First-principles data

Calculations on a neutral Sr-on-Ba antisite in Ba2SrP2O8 (R-3m) (26-atom cell, from the pure elements) with MACE-MPA-0 (machine-learned potential) yield a formation energy of -0.04 eV.

Calculations on a P substitutional on N (site 2 of 3) in ordered Hf₀.₂₅Ti₀.₇₅N (Pmmm, no. 47) (12.5% P) with PBEsol yield a density of states within about 0.4 eV of the Fermi level of 0.414 states/eV per atom.

Calculations on a N substitutional on O (next to 1 W) in tetragonal tungstia (P4/ncc, no. 130) (8.33% N) with LDA yield a net spin moment of the cell of 1 μB and a largest spin moment on one atom of 0.205 μB.

With PBE, we obtain for α-quartz silicon(IV) oxide(0001) (P3₂21, no. 154) (7.4 Å film) an ionization energy of 8.45 eV. As measured, SiO2 (amorphous) has an ionisation energy of 9.4 eV.

Calculations on a neutral Mg-on-Ti antisite in Mg₂TiGeO₆ (R3, no. 146) (40-atom cell) with PBE yield a net spin moment of the cell of 2 μB and a largest spin moment on one atom of 0.185 μB.

Calculations on zinc-blende indium monoarsenide with PBE+D3(BJ) (remark: doubtful) yield a highest zone-centre vibration of the computed cell of 213.0 cm⁻¹.

Calculations on Si₃Ge₂Sn(112̄0) (P3m1, no. 156) (8.0 Å film, hydrogen-capped) with LDA yield a computed band gap of 1.12 eV.

With PW91+SOC, we obtain for MoPt2-type VPt₂(110) (8.9 Å film) a density of states within about 0.2 eV of the Fermi level of 1.191 states/eV per atom.

Calculations on Hf2ZrTi2N5 (I4/mmm) with PBEsol yield a lattice constant a of 3.123 Å, a lattice constant c of 22.07 Å, a density of 9.475 g/cm³, a mean distance to the nearest neighbour of 2.170 Å and a shortest distance between two atoms of 2.136 Å.

Calculations on the (010) surface of PtPdSi2 (Pmn21) (11.1 Å film) with PBE yield a density of states within about 0.2 eV of the Fermi level of 0.326 states/eV per atom.

Calculations on Hf3Fe3Pb2Ge (P-6) with PBE yield a magnetic moment of 0.50 μB per atom.

Calculations on GaAl₅P₆ (Pmm2, no. 25) with PBE yield a density of 2.590 g/cm³, a mean distance to the nearest neighbour of 2.383 Å, a lattice constant a of 3.896 Å, a lattice constant b of 11.69 Å, a lattice constant c of 5.500 Å and a mean distance from P to its 4 nearest neighbours of 2.384 Å.